Simulation summary

At the optB86b-vdW level, Li2LuCu2Te4 (P-3m1) shows a ΔEf of -0.7 eV per atom.